## clean (0001) surface of ruthenium, (1,3-cyclohexadiene)(p-cymene)ruthenium adsorbed on a full inhibitor layer of acetylacetone (enol) (bound by Hacac → C5H7O2* + ½ H2; 2.5 per nm²), in-plane cell area 1.57 nm²
transition-state theory on optB88-vdW//r2SCAN+rVV10 results
remark: not checked against measurements; with estimated vibrations
Arrhenius E_a for molecular desorption at 250 °C: 1.12 eV
log10 of the first-order rate constant for molecular desorption in s⁻¹ at 150 °C: 5.6
log10 of the first-order rate constant for molecular desorption in s⁻¹ at 250 °C: 8.2
log10 of the first-order rate constant for molecular desorption in s⁻¹ at 350 °C: 9.9

## amorphous Al₂O₃ film surface with an areal OH density of 7.2/nm², trimethylgallium adsorbed, in-plane cell area 1.11 nm²
transition-state theory on optB88-vdW//r2SCAN+rVV10 results
remark: not checked against measurements; includes a surface proton's move; one patch of a glass that a learned potential made; the slab has a lower form
Arrhenius E_a for molecular desorption at 250 °C: 1.11 eV
log10 of the first-order rate constant for molecular desorption in s⁻¹ at 150 °C: 5.1
log10 of the first-order rate constant for molecular desorption in s⁻¹ at 250 °C: 7.6
log10 of the first-order rate constant for molecular desorption in s⁻¹ at 350 °C: 9.4
log10 of the first-order rate constant for molecular desorption in s⁻¹ at 450 °C: 10.6

## clean (110) surface of tungsten, MoCl5 adsorbed on a full inhibitor layer of 3-hexyne (bound by hexyne → C6H9* + ½ H2; 3.4 per nm²), in-plane cell area 1.48 nm²
transition-state theory on optB88-vdW//r2SCAN+rVV10 results
remark: not checked against measurements; each molecule is taken to wait as the bound ion; the adsorbed precursor is ionized, so this holds only at about one per cell; with estimated vibrations
Arrhenius E_a for molecular desorption at 400 °C: 1.32 eV
log10 of the first-order rate constant for molecular desorption in s⁻¹ at 250 °C: 4.1
log10 of the first-order rate constant for molecular desorption in s⁻¹ at 400 °C: 6.9
log10 of the first-order rate constant for molecular desorption in s⁻¹ at 550 °C: 8.7

## a-Si₃N₄ with an areal density of 4.3 per nm² for NH₂ and 4.3 per nm² for NH, MoO2Cl2 adsorbed on a full inhibitor layer of hexafluoroacetylacetone (enol) (bound by Hhfac + NH2* → C5HO2F6* + NH3; 1.7 per nm²), less one molecule per cell,, in-plane cell area 1.16 nm²
transition-state theory on optB88-vdW//r2SCAN+rVV10 results
remark: not checked against measurements; one patch of a glass that a learned potential made; the slab has a lower form; with estimated vibrations
Arrhenius E_a for molecular desorption at 400 °C: 1.07 eV
log10 of the first-order rate constant for molecular desorption in s⁻¹ at 250 °C: 7.0
log10 of the first-order rate constant for molecular desorption in s⁻¹ at 400 °C: 9.3
log10 of the first-order rate constant for molecular desorption in s⁻¹ at 550 °C: 10.7

## bare TiN(100) slab, tricarbonyl(trimethylenemethane)ruthenium adsorbed on a full inhibitor layer of trimethoxy(propyl)silane (bound by Si(nPr)(OMe)3 → SiC5H13O2* + CH3O*; 1.7 per nm²), less one molecule per cell,, in-plane cell area 1.78 nm²
transition-state theory on optB88-vdW//r2SCAN+rVV10 results
remark: not checked against measurements; with estimated vibrations
Arrhenius E_a for molecular desorption at 250 °C: 1.54 eV
log10 of the first-order rate constant for molecular desorption in s⁻¹ at 150 °C: 1.0
log10 of the first-order rate constant for molecular desorption in s⁻¹ at 250 °C: 4.5
log10 of the first-order rate constant for molecular desorption in s⁻¹ at 350 °C: 6.9

## adsorbate-free amorphous HfO₂, butanethiol adsorbed, in-plane cell area 1.19 nm²
transition-state theory on HSE06-D3(BJ)//r2SCAN+rVV10 results
remark: not checked against measurements; one patch of a glass that a learned potential made
Arrhenius E_a for molecular desorption at 250 °C: 1.72 eV
log10 of the first-order rate constant for molecular desorption in s⁻¹ at 150 °C: -2.3
log10 of the first-order rate constant for molecular desorption in s⁻¹ at 250 °C: 1.7
log10 of the first-order rate constant for molecular desorption in s⁻¹ at 350 °C: 4.3
log10 of the first-order rate constant for molecular desorption in s⁻¹ at 450 °C: 6.2

## bare Cu(111), tris(dimethylamino)silane adsorbed, 0.88 nm² cell
transition-state theory on r2SCAN+rVV10 results
Arrhenius E_a for molecular desorption at 250 °C: 1.08 eV
log10 of the pre-exponential factor for molecular desorption in s⁻¹ at 250 °C: 19.0
log10 of the first-order rate constant for molecular desorption in s⁻¹ at 150 °C: 6.1
log10 of the first-order rate constant for molecular desorption in s⁻¹ at 250 °C: 8.6
log10 of the first-order rate constant for molecular desorption in s⁻¹ at 350 °C: 10.3
log10 of the first-order rate constant for molecular desorption in s⁻¹ at 450 °C: 11.4

## amorphous Ta2O5 with 4.7 OH per nm², bis(ethylcyclopentadienyl)ruthenium adsorbed on a full inhibitor layer of trimethoxy(propyl)silane (bound by Si(nPr)(OMe)3 + H* → SiC5H13O2* + CH4O; 1.6 per nm²), less one molecule per cell,, 1.27 nm² cell
transition-state theory on rev-vdW-DF2//r2SCAN+rVV10 results
remark: not checked against measurements; one patch of a glass that a learned potential made; the slab has a lower form; with estimated vibrations
Arrhenius E_a for molecular desorption at 250 °C: 0.90 eV
log10 of the first-order rate constant for molecular desorption in s⁻¹ at 150 °C: 7.5
log10 of the first-order rate constant for molecular desorption in s⁻¹ at 250 °C: 9.6
log10 of the first-order rate constant for molecular desorption in s⁻¹ at 350 °C: 10.9

## bare Mo(110), MoCl5 adsorbed on a full inhibitor layer of benzenethiol (bound by PhSH → C6H5* + S* + ½ H2; 2.0 per nm²), 1.54 nm² cell
transition-state theory on rev-vdW-DF2//r2SCAN+rVV10 results
remark: not checked against measurements; with estimated vibrations
Arrhenius E_a for molecular desorption at 400 °C: 2.00 eV
log10 of the first-order rate constant for molecular desorption in s⁻¹ at 250 °C: -1.3
log10 of the first-order rate constant for molecular desorption in s⁻¹ at 400 °C: 3.1
log10 of the first-order rate constant for molecular desorption in s⁻¹ at 550 °C: 5.8

## hydroxylated monoclinic ZrO₂(1̄11) with 4.5 bridging OH nm⁻², (ethylcyclopentadienyl)(pyrrolyl)ruthenium adsorbed, in-plane cell area 1.33 nm²
transition-state theory on optB88-vdW//r2SCAN+rVV10 results
remark: not checked against measurements
Arrhenius E_a for molecular desorption at 250 °C: 1.58 eV
log10 of the first-order rate constant for molecular desorption in s⁻¹ at 150 °C: -0.2
log10 of the first-order rate constant for molecular desorption in s⁻¹ at 250 °C: 3.4
log10 of the first-order rate constant for molecular desorption in s⁻¹ at 350 °C: 5.8
log10 of the first-order rate constant for molecular desorption in s⁻¹ at 450 °C: 7.6

## clean (001) surface of C54-type TiSi₂, tricarbonyl(trimethylenemethane)ruthenium adsorbed on a full inhibitor layer of bis(dimethylamino)dimethylsilane (bound by SiMe2(NMe2)2 → SiC4H12N* + C2H6N*; 1.3 per nm²), in-plane cell area 1.57 nm²
transition-state theory on rev-vdW-DF2//r2SCAN+rVV10 results
remark: not checked against measurements; the slab has a lower form; with estimated vibrations
Arrhenius E_a for molecular desorption at 250 °C: 0.86 eV
log10 of the first-order rate constant for molecular desorption in s⁻¹ at 150 °C: 8.9
log10 of the first-order rate constant for molecular desorption in s⁻¹ at 250 °C: 10.9
log10 of the first-order rate constant for molecular desorption in s⁻¹ at 350 °C: 12.2

## a-Si₂N₂O with mixed termination (1.7 NH₂ + 3.4 OH + 3.4 NH per nm²), tricarbonyl(trimethylenemethane)ruthenium adsorbed, in-plane cell area 1.18 nm²
transition-state theory on rev-vdW-DF2//r2SCAN+rVV10 results
remark: not checked against measurements; one patch of a glass that a learned potential made; the slab has a lower form
Arrhenius E_a for molecular desorption at 250 °C: 0.52 eV
log10 of the first-order rate constant for molecular desorption in s⁻¹ at 150 °C: 11.0
log10 of the first-order rate constant for molecular desorption in s⁻¹ at 250 °C: 12.2
log10 of the first-order rate constant for molecular desorption in s⁻¹ at 350 °C: 13.0

## dried amorphous SiO2, with strained, exposed Si and 1.4 free OH per nm², (cyclopentadienyl)tris(dimethylamido)hafnium adsorbed, 1.45 nm² cell
transition-state theory on r2SCAN+rVV10 results
remark: not checked against measurements; one patch of a glass that a learned potential made; the adsorbed molecule has a nearly broken bond; the slab has a lower form
Arrhenius E_a for molecular desorption at 250 °C: 3.36 eV
log10 of the pre-exponential factor for molecular desorption in s⁻¹ at 250 °C: 23.2
log10 of the first-order rate constant for molecular desorption in s⁻¹ at 150 °C: -16.8
log10 of the first-order rate constant for molecular desorption in s⁻¹ at 250 °C: -9.1
log10 of the first-order rate constant for molecular desorption in s⁻¹ at 350 °C: -3.9
log10 of the first-order rate constant for molecular desorption in s⁻¹ at 450 °C: -0.2

## amorphous InGaZnO₄ film surface with an areal OH density of 6.9/nm², butanethiol adsorbed, in-plane cell area 1.16 nm²
transition-state theory on r2SCAN+rVV10 results
remark: not checked against measurements; one patch of a glass that a learned potential made; the slab has a lower form
Arrhenius E_a for molecular desorption at 250 °C: 0.90 eV
log10 of the pre-exponential factor for molecular desorption in s⁻¹ at 250 °C: 18.0
log10 of the first-order rate constant for molecular desorption in s⁻¹ at 150 °C: 7.3
log10 of the first-order rate constant for molecular desorption in s⁻¹ at 250 °C: 9.4
log10 of the first-order rate constant for molecular desorption in s⁻¹ at 350 °C: 10.7
log10 of the first-order rate constant for molecular desorption in s⁻¹ at 450 °C: 11.7

## Cl-passivated Si(100)-2×1 with each dimer atom bonded to one Cl, PH3 adsorbed, in-plane cell area 1.18 nm²
transition-state theory on r2SCAN+rVV10 results
remark: not checked against measurements
Arrhenius E_a for molecular desorption at 250 °C: 0.03 eV
log10 of the pre-exponential factor for molecular desorption in s⁻¹ at 250 °C: 13.3
log10 of the first-order rate constant for molecular desorption in s⁻¹ at 150 °C: 12.9
log10 of the first-order rate constant for molecular desorption in s⁻¹ at 250 °C: 13.0
log10 of the first-order rate constant for molecular desorption in s⁻¹ at 350 °C: 13.0
log10 of the first-order rate constant for molecular desorption in s⁻¹ at 450 °C: 13.0

## OH-terminated a-WO₃ (4.1 OH/nm²) as a model for tungsten native oxide, MoCl5 adsorbed on a full inhibitor layer of bis(dimethylamino)dimethylsilane (bound by SiMe2(NMe2)2 + 2 H* → SiC4H13N* + C2H7N; 2.0 per nm²), less one molecule per cell,, in-plane cell area 1.46 nm²
transition-state theory on HSE06-D3(BJ)//r2SCAN+rVV10 results
remark: not checked against measurements; one patch of a glass that a learned potential made; with estimated vibrations
Arrhenius E_a for molecular desorption at 400 °C: 1.76 eV
log10 of the first-order rate constant for molecular desorption in s⁻¹ at 250 °C: 0.3
log10 of the first-order rate constant for molecular desorption in s⁻¹ at 400 °C: 4.1
log10 of the first-order rate constant for molecular desorption in s⁻¹ at 550 °C: 6.5

## amorphous TiO2 with 4.1 OH per nm², H2O adsorbed on a full inhibitor layer of butylphosphonic acid (bound by BuPO3H2 + OH* → PC4H10O3* + H2O; 3.4 per nm²), 1.46 nm² cell
transition-state theory on optB88-vdW//r2SCAN+rVV10 results
remark: r2SCAN+rVV10 missed its lab check on layers' densities and losses; one patch of a glass that a learned potential made
Arrhenius E_a for molecular desorption at 250 °C: 0.60 eV
log10 of the first-order rate constant for molecular desorption in s⁻¹ at 150 °C: 8.8
log10 of the first-order rate constant for molecular desorption in s⁻¹ at 250 °C: 10.2
log10 of the first-order rate constant for molecular desorption in s⁻¹ at 350 °C: 11.1
log10 of the first-order rate constant for molecular desorption in s⁻¹ at 450 °C: 11.7

## wurtzite-type CoO(0001) surface with a bridging OH coverage of 5.7 nm⁻² (model of the native oxide of Co), 3-hexyne adsorbed, in-plane cell area 1.40 nm²
transition-state theory on optB88-vdW//r2SCAN+rVV10 results
remark: not checked against measurements; this method nearly closes the oxide's gap
Arrhenius E_a for molecular desorption at 250 °C: 0.65 eV
log10 of the first-order rate constant for molecular desorption in s⁻¹ at 150 °C: 9.0
log10 of the first-order rate constant for molecular desorption in s⁻¹ at 250 °C: 10.5
log10 of the first-order rate constant for molecular desorption in s⁻¹ at 350 °C: 11.5
log10 of the first-order rate constant for molecular desorption in s⁻¹ at 450 °C: 12.2

## Cu₂O(100) with 5.6 bridging OH/nm² (model of native copper oxide), dicarbonyl(methylcyclopentadienyl)(nitrosyl)molybdenum adsorbed, in-plane cell area 1.43 nm²
transition-state theory on r2SCAN+rVV10 results
remark: not checked against measurements
Arrhenius E_a for molecular desorption at 250 °C: 0.80 eV
log10 of the pre-exponential factor for molecular desorption in s⁻¹ at 250 °C: 18.0
log10 of the first-order rate constant for molecular desorption in s⁻¹ at 150 °C: 8.5
log10 of the first-order rate constant for molecular desorption in s⁻¹ at 250 °C: 10.3
log10 of the first-order rate constant for molecular desorption in s⁻¹ at 350 °C: 11.6
log10 of the first-order rate constant for molecular desorption in s⁻¹ at 450 °C: 12.4

## bare (100)-oriented Si₀.₅Ge₀.₅ surface reconstructed into a p(2×2) pattern of tilted dimers, Si2H6 adsorbed, in-plane cell area 1.22 nm²
transition-state theory on HSE06-D3(BJ)//r2SCAN+rVV10 results
remark: not checked against measurements; one random arrangement of the alloy
Arrhenius E_a for molecular desorption at 250 °C: 0.73 eV
log10 of the first-order rate constant for molecular desorption in s⁻¹ at 150 °C: 7.1
log10 of the first-order rate constant for molecular desorption in s⁻¹ at 250 °C: 8.8
log10 of the first-order rate constant for molecular desorption in s⁻¹ at 350 °C: 9.9
log10 of the first-order rate constant for molecular desorption in s⁻¹ at 450 °C: 10.7